Calculated properties

Formula, Space group, Functional, Lattice energy [kJ mol⁻¹]
OsC3O3I3, P-1, r2SCAN+D3, 233.8